First-principles data

- Zn5Hg2Se2Te5 (space group P1), gallium dopant on a mercury site (next to 4 Te), 1/4 substitution: r2SCAN+SOC (remark: doubtful: it includes the strain energy of another functional's geometry) ΔE_sub 0.48 eV
- Hg3MgTe4 (space group Pmn21): mTASK calculated largest spacing between adjacent energy levels near the Fermi level 0.944 eV, calculated energy separation between the highest filled and lowest empty states 0.944 eV
- Zr5Te6 (space group P-3m1), potassium dopant on a zirconium site (site 1 of 4), 1/15 substitution: vdW-DF-cx (remark: doubtful: it includes the strain energy of another functional's geometry) ΔE_sub 2.00 eV
- HgZn3S3Te (space group P3m1), P substituting for Te, 1 in 4: r²SCAN (remark: doubtful: the moment doesn't fit the electron count, so bands are partly filled on this k-mesh) total spin magnetic moment of the cell 0.556 μB, largest atomic spin magnetic moment 0.093 μB